Calculated properties

| Formula | Case | Theory | Remark | Result |
|---|---|---|---|---|
| α-cristobalite SiO2(101) with 4.9 Cl per nm² | etch step (*O)3SiCl + HCl(g) + H2O(g) → (*O)2SiCl2 + *OH + H2O(g) (HCl breaking the Si-O back bond, with H2O as the proton's relay), 1.63 nm² cell | HSE06-D3(BJ)//r2SCAN+rVV10 with a CCSD(T) cluster correction | not checked against measurements | energy change on co-adsorbing the two unreacted molecules (negative means bound) -0.54 eV; ΔE (separated reactants → separated products) 1.40 eV; reaction energy from separated reactants to adsorbed products 1.03 eV |
| β-Si3N4(0001) surface with 6.0 OH groups and 6.0 NH groups per nm² | etch step (*N)SiF3 + HF(g) + HF(g) → *NH + HF(g) + SiF4(g) (HF breaking the last Si-N back bond, with a second HF as the proton's relay; once the site has reacted with 2 HF), 1.50 nm² cell | rev-vdW-DF2//r2SCAN+rVV10 | not checked against measurements; the adsorbed state has already changed a bond; the surface is metastable, as it has a lower form | energy change on co-adsorbing the two unreacted molecules (negative means bound) -1.09 eV |
| hydrogen-terminated germanium (111) with one Ge-H bond per top-layer atom | etch step (*Ge)3Ge(OH) + H2O(g) + NH3(g) → (*Ge)2Ge(OH)2 + *GeH + NH3(g) (H2O breaking the Ge-Ge back bond, with NH3 as the proton's relay), 1.25 nm² cell | HSE06-D3(BJ)//r2SCAN+rVV10 | not checked against measurements | energy change on co-adsorbing the two unreacted molecules (negative means bound) -0.89 eV; ΔE (separated reactants → separated products) 0.85 eV; reaction energy from separated reactants to separated products at the most favorable site found 0.77 eV; reaction energy from separated reactants to adsorbed products 0.62 eV; desorption energy E_des of the volatile product 0.22 eV |